Q: What does PBEsol ΔSCF on r2SCAN+rVV10 geometries give for a C atom (bonded to 3 H and Pt; one of 3 alike) of gaseous trimethyl(methylcyclopentadienyl)platinum (Pt(MeCp)Me3) (isolated molecule) (remark: its lab check passed, but lacked some of these elements)?
A: The C 1s photoelectron peak position on a vacuum-referenced binding-energy scale calibrated with one experimental line is 289.38 eV and the C 1s CLS relative to C coordinated to 4 H in an isolated CH₄ molecule is -1.46 eV.

Task: estimate the optB88-vdW//rev-vdW-DF2 result for AlH₂(N(CH₃)₃) adsorbed on the Ir(111) surface (remark: the same calculation in rev-vdW-DF2 missed its lab check).
Answer: energy of formation from Al(s), CH₄(g), NH₃(g) and H₂(g) -1.51 eV

Task: estimate the rev-vdW-DF2 result for a single Ru adatom on a free monolayer of MoS2, with one top S in 16 missing (not reacted with the substrate) (remark: the same calculation in r2SCAN+rVV10 missed its lab check).
Answer: adsorption energy relative to the isolated gas-phase atom (positive = exothermic) 4.99 eV

Task: estimate the rev-vdW-DF2 result for migration of the C atom from a deeper site toward the Al-terminated (110) surface of Al₃Ta (C areal density 1.4 nm⁻², from the energetically preferred site 2.15–4.3 Å below the surface to that in the top 2.15 Å) (remark: not checked against measurements; a deeper site is probably more stable; a whole plane shifted sideways, so it may depend on the slab's size).
Answer: preexponential factor A at 300 °C 1e+13 s⁻¹

Q: What does r2SCAN+rVV10 give for OH adsorbed on the clean β-Si₃N₄(0001) surface (molecular adsorption, coverage 0.67 nm⁻²) (remark: the surface is metastable, as it has a lower form)?
A: The surface preparation energy (distortion to the adsorption geometry) is 1.10 eV, the E(adsorbate in adsorbed geometry) − E(relaxed free adsorbate) is 0.00 eV, the adsorbate-surface interaction energy relative to the deformed fragments is -5.57 eV, the nonlocal dispersion contribution to the adsorption energy is -0.09 eV, the ZPE change on adsorption is 0.16 eV and the highest harmonic wavenumber of the adsorbate is 3465 cm-1.

Task: estimate the PBEsol result for ZrO₂, polar orthorhombic phase (Pca21) (single-domain (101) epitaxial film at -2% in-plane biaxial strain, 1 ∥ long axis, 3 ∥ polarization defined relative to the fluorite phase) (remark: not checked against measurements).
Answer: elastic stiffness C44 87 GPa, elastic stiffness C55 93 GPa and elastic stiffness C66 133 GPa

Q: What does optB88-vdW//rev-vdW-DF2 give for C₂H₅ adsorbed on Rh(111) (supercell area of 1.01 nm²)?
A: The E_f per adsorbate at 7.0 nm⁻² (average, referenced to CH₄(g) and H₂(g)) is 1.17 eV, the E_f per adsorbate at 7.9 nm⁻² (average, referenced to CH₄(g) and H₂(g)) is 1.36 eV and the E_f per adsorbate at 8.9 nm⁻² (average, referenced to CH₄(g) and H₂(g)) is 1.61 eV.

Q: What does r²SCAN give for an O atom (bonded to 1 Ga and 3 Zn; 2.46 Å from the defect) at an O vacancy holding one H (charge -1; as H on metal; the missing O was bonded to 2 Ga and 2 Zn; nearest metals Ga at 1.3 Å, Zn at 1.8 Å, Zn at 2.0 Å, Zn at 3.1 Å and Ga at 3.6 Å) in In-Ga-Zn oxide (amorphous, 1:3:6 metal atomic ratio) (remark: not checked against measurements; a learned potential made the glass; metals trap two of the electrons, and in HSE06 such forms are almost never as stable as charge +1; includes a lasting rearrangement of the glass; without the cell's charged background, about 0.2 eV higher per unit of positive charge; with the core hole its sign may differ)?
A: The ΔEB(O 1s, initial state) with respect to the pristine-film O average is -0.20 eV and the initial-state O 1s core-level binding energy shift relative to the same atom in the defect-free structure is -0.37 eV.

Task: estimate the r2SCAN+rVV10 result for the reaction AsH3(g) → AsH2* + H* (dissociative adsorption) at the two atoms of one dimer (bare Ge and bare Ge) on clean Si0.75Ge0.25(001)-2×1, strained to the lattice of Si (−1.0%) (2.36 nm² cell) (remark: one random arrangement of the alloy).
Answer: As-Ge bond length of the newly formed bond in the product 2.44 Å and H-Ge bond length of the newly formed bond in the product 1.53 Å

Task: estimate the r2SCAN+rVV10 result for tricarbonyl(trimethylenemethane)ruthenium adsorbed on a full inhibitor layer of pyridine (bound by pyridine → C5H4N* + ½ H2; 4.7 per nm²) on pristine Cu(111) (surface cell area 1.48 nm²).
Answer: shortest distance from the molecule's C to an inhibitor's H 2.62 Å, z(Ru, precursor) − z(top heavy atom, undisturbed layer) 3.7 Å and sum of the Bader net atomic charges over the adsorbed molecule -0.01 e

Q: What does r2SCAN+rVV10//rev-vdW-DF2 give for the reaction Ti(NH₂)F₃* + H* → Ti(NH₂)F₂* + HF* on the N/Ti-terminated TiN(100) surface (remark: the same calculation in rev-vdW-DF2 missed its lab check; freeing the products takes more than this barrier; a reactant or product has no intact minimum)?
A: The activation energy relative to the separately adsorbed reactants is 2.62 eV.

Q: What does HSE06 give for Ga_N in wurtzite GaN (P6₃mc, hexagonal) (ground-state configuration in each charge state) (remark: it may have changed its form; not checked against measurements)?
A: The Fermi level above EV at which the stable charge state changes between 0 and -1, for the lowest-energy defect orientation at -1% strain under uniaxial stress along [100] is 2.625 eV.

Task: estimate the PBEsol result for La-substituted wurtzite Al₀.₇₅Sc₀.₂₅N (16.7% cation-site substitution) ((0001) film, -2% biaxial strain, one Al₂₈Sc₁₂La₈N₄₈ SQS) (remark: the same calculation in r2SCAN+rVV10 missed its lab check).
Answer: kt^2 6.8 %

Q: What does harmonic transition-state theory on RPBE//rev-vdW-DF2 give for Al(C₂H₅)F(ads) → AlF(ads) + C₂H₅(ads) on mixed-terminated (Al/Rh) RhAl(110)?
A: The log10 of the forward rate coefficient in s⁻¹ at 200 °C is 4.1, the log10 of the forward rate coefficient in s⁻¹ at 300 °C is 5.6, the log10 of the forward rate coefficient in s⁻¹ at 400 °C is 6.6 and the log10 of the backward rate constant in site⁻¹ s⁻¹ at 300 °C and unit coverages is 7.5.

Task: estimate the r2SCAN+rVV10//rev-vdW-DF2 result for CH₃CH(CH₃)C(CH₃)CH₃ on the (10-11) surface of ruthenium (remark: the same calculation in rev-vdW-DF2 missed its lab check).
Answer: formation energy (reference species: CH₄(g), H₂(g)) 3.16 eV

Q: What does HISS give for Ru_Hf in monoclinic HfO₂ (μ_tot(q = 0) = 2 μB, μ_tot(q = -1) = 1 μB) (remark: the host also self-traps holes; such values missed their lab check)?
A: The vertical emission energy for radiative hole capture at charge state -1 is 2.21 eV and the vertical valence-band-to-defect transition energy, initial charge 0 is 4.06 eV.

Q: What does r²SCAN give for an O atom (bonded to 3 In; 3.98 Å from the defect) at an O vacancy holding one H (charge +1; as H on metal; the missing O was bonded to 3 In; nearest metals In at 2.1 Å, In at 2.2 Å, In at 2.4 Å, In at 3.1 Å and In at 3.2 Å) in amorphous In-Ga-Zn oxide (In:Ga:Zn = 4:2:3) (remark: such values missed their lab check; a learned potential made the glass)?
A: The C_Q(¹⁷O) is 4.52 MHz and the asymmetry parameter of the nuclear quadrupole interaction is 0.18.

Q: What does ωB97X-D3(BJ) give for gaseous ZnH(SH)⁺ (doublet, cation of: hydrido(sulfanyl)zinc)?
A: The Zn Hirshfeld charge is 0.60 e, the q_Hirshfeld(terminal H on central Zn) is -0.06 e, the Hirshfeld charge of the sulfanyl group is 0.46 e, the integrated spin density on the Zn atom (Hirshfeld partitioning) is 0.04, the Hirshfeld ρs of the terminal H at the central Zn is -0.01 and the Hirshfeld spin population on the sulfanyl ligand is 0.97.

Task: estimate the transition-state theory on rev-vdW-DF2//r2SCAN+rVV10 result for the reaction Ru(tmm)(CO)3 → Ru(tmm)(CO)2* + CO (Ru(tmm)(CO)3 = tricarbonyl(trimethylenemethane)ruthenium) on Si(100)-(2×1) with H-Si-Si-H surface dimers (one H per dimer atom) (in-plane cell area 1.18 nm², pressure of the gas 10 Pa) (remark: not checked against measurements; with estimated vibrations).
Answer: Arrhenius desorption energy E_des of the gaseous product, T = 250 °C 0.11 eV and log10 of the first-order rate constant for desorption of the gaseous product in s⁻¹ at 250 °C 11.6

Task: estimate the rev-vdW-DF2 result for Al(iPr2AMD)(C₂H₅)₂ adsorbed on NiAl(110) with mixed Al–Ni termination (iPr-amd: N,N'-diisopropylacetamidinate).
Answer: ZPE change on adsorption 0 eV, net adsorbate charge (Bader partitioning of the electron density) -0.10 e, adsorption-induced work function change at a coverage of one adsorbate per 1.64 nm² -0.22 eV and highest harmonic vibrational frequency of the adsorbate 3022 cm-1

Q: What does r2SCAN+rVV10 give for one Ti atom on free-standing monolayer InSe with one Se vacancy in the upper face (at the transition state for passing through)?
A: The z coordinate relative to the sheet's mid-plane is 1.98 Å, the atoms-in-molecules (AIM) charge on Ti is 1.19 e, the Ti magnetic moment (Hirshfeld) is 1.42 μ_B, the total spin moment of the cell is 2 μ_B, the shortest Ti–Se distance d_min is 2.40 Å and the shortest Ti–In distance d_min is 2.73 Å.

Task: estimate the LDA result for t-phase Hf₀.₅Zr₀.₅O₂ (P42/nmc) with 3.12% Be (cation-site basis) and 1.56% compensating O vacancies (O-site basis) (polar-phase (111) in-plane lattice, ε∥ = 0%, this phase in its lowest-energy epitaxial orientation, single quasirandom Zr₁₆Hf₁₅BeO₆₃ supercell) (remark: not checked against measurements).
Answer: orientationally averaged ε∞ 5.29

Task: estimate the r2SCAN-D4/SMD//B3LYP-D4 with no outer waters result for the aqueous conversion of [TiO(C2H5NO2)(H2O)4]²⁺ (distorted octahedral, singlet, ligand bound by 1 carboxyl O, protonated at amine N) to [Ti(C2H5NO2)(OH)2(H2O)3]²⁺ (octahedral, singlet, ligand bound by 1 carboxyl O, protonated at amine N) (balanced by liquid water; ligand, in any protonation state: glycinate) (remark: not checked against measurements).
Answer: standard ΔG at 25 °C -20.1 kJ/mol

Task: estimate the ωB97M-V//r2SCAN+rVV10 result for Si2H6 adsorbed on bare MgO(100) (coverage 0.71 per nm², intact) (remark: not checked against measurements).
Answer: energy of adsorption, negative when adsorption is favorable -0.56 eV